{"formula": "the gas-phase protolysis Al(CH3CH(CH3)O)(CH3)2 + CH3C(O)OH → Al(CH3CH(CH3)O)(CH3C(O)O)(CH3) + CH4", "xc": "ωB97M-V//ωB97X-D3(BJ)", "Eckart tunnelling correction κ for the highest-energy TS at 100 °C": 1, "Eckart tunnelling correction κ for the highest-energy TS at 200 °C": 1, "Eckart tunnelling correction κ for the highest-energy TS at 300 °C": 1, "Eckart tunnelling correction κ for the highest-energy TS at 400 °C": 1}
{"formula": "the gas-phase addition WOCl4 + HBr → W(OH)BrCl4", "xc": "ωB97M-V//ωB97X-D3(BJ)", "Eckart tunnelling correction κ for the highest-energy TS at 100 °C": 3.9, "Eckart tunnelling correction κ for the highest-energy TS at 200 °C": 2.2, "Eckart tunnelling correction κ for the highest-energy TS at 300 °C": 1.7, "Eckart tunnelling correction κ for the highest-energy TS at 400 °C": 1.5}
{"formula": "reaction of Zr(CH3O)Cl3 with CH3OH to form Zr(CH3O)2Cl2 and HCl in the gas phase", "xc": "ωB97M-V//ωB97X-D3(BJ)", "Eckart tunnelling correction κ for the highest-energy TS at 100 °C": 1.1, "Eckart tunnelling correction κ for the highest-energy TS at 200 °C": 1, "Eckart tunnelling correction κ for the highest-energy TS at 300 °C": 1, "Eckart tunnelling correction κ for the highest-energy TS at 400 °C": 1}
{"formula": "gas-phase protolysis TaH3Cp2 + N2H4 → TaH3(NH2NH)Cp + CpH", "xc": "ωB97M-V//ωB97X-D3(BJ)", "Eckart tunnelling correction κ for the highest-energy TS at 100 °C": 2.2, "Eckart tunnelling correction κ for the highest-energy TS at 200 °C": 1.6, "Eckart tunnelling correction κ for the highest-energy TS at 300 °C": 1.4, "Eckart tunnelling correction κ for the highest-energy TS at 400 °C": 1.3}
{"formula": "homogeneous gas reaction in which MoF6 and Ga(CH3)3 swap ligands to yield Mo(CH3)F5 and Ga(CH3)2F", "xc": "ωB97M-V//ωB97X-D3(BJ) (ωB97X-V for some structures)", "Eckart tunnelling correction κ for the highest-energy TS at 100 °C": 1, "Eckart tunnelling correction κ for the highest-energy TS at 200 °C": 1, "Eckart tunnelling correction κ for the highest-energy TS at 300 °C": 1, "Eckart tunnelling correction κ for the highest-energy TS at 400 °C": 1}
{"formula": "reaction of Ta(CH3O)(CH3)3Cl with CH3OH to form Ta(CH3O)2(CH3)3 and HCl in the gas phase", "xc": "ωB97M-V//ωB97X-D3(BJ)", "Eckart tunnelling correction κ for the highest-energy TS at 100 °C": 1.2, "Eckart tunnelling correction κ for the highest-energy TS at 200 °C": 1.1, "Eckart tunnelling correction κ for the highest-energy TS at 300 °C": 1.1, "Eckart tunnelling correction κ for the highest-energy TS at 400 °C": 1.1}
{"formula": "gas-phase oxidative addition of H2S to Rh(acac) giving RhH(acac)(SH)", "case": "acac: acetylacetonate", "xc": "ωB97M-V//ωB97X-D3(BJ)", "Eckart transmission coefficient at 100 °C for the highest-energy transition state of the singlet path": 1, "Eckart transmission coefficient at 200 °C for the highest-energy transition state of the singlet path": 1, "Eckart transmission coefficient at 300 °C for the highest-energy transition state of the singlet path": 1, "Eckart transmission coefficient at 400 °C for the highest-energy transition state of the singlet path": 1}
{"formula": "the gas-phase protolysis Ru(acac)2(CO)2 + H2O2 → Ru(acac)(OOH)(CO)2 + Hacac", "case": "Hacac: acetylacetone (enol), acac: acetylacetonate", "xc": "ωB97M-V//ωB97X-D3(BJ)", "Eckart tunnelling correction κ for the highest-energy TS at 100 °C": 1, "Eckart tunnelling correction κ for the highest-energy TS at 200 °C": 1, "Eckart tunnelling correction κ for the highest-energy TS at 300 °C": 1, "Eckart tunnelling correction κ for the highest-energy TS at 400 °C": 1}
{"formula": "silyl-transfer reaction SiH2I2 + Si2Cl6 → SiHI2SiCl3 + SiHCl3 in the gas phase", "xc": "ωB97M-V//ωB97X-D3(BJ)", "Eckart tunnelling correction κ for the highest-energy TS at 100 °C": 1, "Eckart tunnelling correction κ for the highest-energy TS at 200 °C": 1, "Eckart tunnelling correction κ for the highest-energy TS at 300 °C": 1, "Eckart tunnelling correction κ for the highest-energy TS at 400 °C": 1}
{"formula": "the gas-phase protolysis Ta(OH)2F3 + H2O → Ta(OH)3F2 + HF", "xc": "ωB97M-V//ωB97X-D3(BJ)", "Eckart tunnelling correction κ for the highest-energy TS at 100 °C": 1, "Eckart tunnelling correction κ for the highest-energy TS at 200 °C": 1, "Eckart tunnelling correction κ for the highest-energy TS at 300 °C": 1, "Eckart tunnelling correction κ for the highest-energy TS at 400 °C": 1}
{"formula": "gas-phase ligand exchange Nb((CH3)3CN)(N(CH3)2)3 + SiH2I2 → Nb((CH3)3CN)(N(CH3)2)2I + SiH2IN(CH3)2", "xc": "ωB97M-V//ωB97X-D3(BJ)", "Eckart tunnelling correction κ for the highest-energy TS at 100 °C": 1, "Eckart tunnelling correction κ for the highest-energy TS at 200 °C": 1, "Eckart tunnelling correction κ for the highest-energy TS at 300 °C": 1, "Eckart tunnelling correction κ for the highest-energy TS at 400 °C": 1}
{"formula": "gas-phase oxidative addition TaHCp2 + H2O → TaH2Cp2(OH)", "xc": "ωB97M-V//ωB97X-D3(BJ)", "Eckart transmission coefficient at 100 °C for the highest-energy transition state of the singlet path": 3, "Eckart transmission coefficient at 200 °C for the highest-energy transition state of the singlet path": 2, "Eckart transmission coefficient at 300 °C for the highest-energy transition state of the singlet path": 1.6, "Eckart transmission coefficient at 400 °C for the highest-energy transition state of the singlet path": 1.4}
{"formula": "reaction of RuF5 with H2O2 to form Ru(OOH)F4 and HF in the gas phase", "xc": "ωB97M-V//ωB97X-D3(BJ) (ωB97X-V for some structures)", "Eckart tunnelling correction κ for the highest-energy TS at 100 °C": 1, "Eckart tunnelling correction κ for the highest-energy TS at 200 °C": 1, "Eckart tunnelling correction κ for the highest-energy TS at 300 °C": 1, "Eckart tunnelling correction κ for the highest-energy TS at 400 °C": 1}
{"formula": "reaction of Ru(NH2)2F3 with NH3 to form Ru(NH2)3F2 and HF in the gas phase", "xc": "ωB97M-V//ωB97X-D3(BJ)", "Eckart tunnelling correction κ for the highest-energy TS at 100 °C": 1.2, "Eckart tunnelling correction κ for the highest-energy TS at 200 °C": 1.1, "Eckart tunnelling correction κ for the highest-energy TS at 300 °C": 1.1, "Eckart tunnelling correction κ for the highest-energy TS at 400 °C": 1.1}
{"formula": "vapor-phase oxidative addition (OA) step IrCl3 + Si2H6 → Ir(SiH3)2Cl3", "xc": "ωB97M-V//ωB97X-D3(BJ)", "Eckart tunneling correction factor at 100 °C for the highest transition state on the triplet path": 1, "Eckart tunneling correction factor at 200 °C for the highest transition state on the triplet path": 1, "Eckart tunneling correction factor at 300 °C for the highest transition state on the triplet path": 1, "Eckart tunneling correction factor at 400 °C for the highest transition state on the triplet path": 1}
{"formula": "the gas-phase ligand exchange SiH(N(CH3)2)3 + Zn(C2H5)2 → SiH(CH2CH3)(N(CH3)2)2 + Zn(N(CH3)2)(C2H5)", "xc": "ωB97M-V//ωB97X-D3(BJ)", "Eckart tunnelling correction κ for the highest-energy TS at 100 °C": 1, "Eckart tunnelling correction κ for the highest-energy TS at 200 °C": 1, "Eckart tunnelling correction κ for the highest-energy TS at 300 °C": 1, "Eckart tunnelling correction κ for the highest-energy TS at 400 °C": 1}
{"formula": "gas-phase reaction Ru(cyclo[CHCHCHCHN])(EtCp) + Si(NH2)4 → Ru(cyclo[CHCHCHCHN])(NH2) + Si(NH2)3(cyclo[C(CH2CH3)CHCHCHCH])", "case": "second reactant: a molecular model of an amino group; surface modeled: silicon nitride", "xc": "ωB97M-V//ωB97X-D3(BJ)", "Eckart tunnelling correction κ for the highest-energy TS at 100 °C": 1, "Eckart tunnelling correction κ for the highest-energy TS at 200 °C": 1, "Eckart tunnelling correction κ for the highest-energy TS at 300 °C": 1, "Eckart tunnelling correction κ for the highest-energy TS at 400 °C": 1}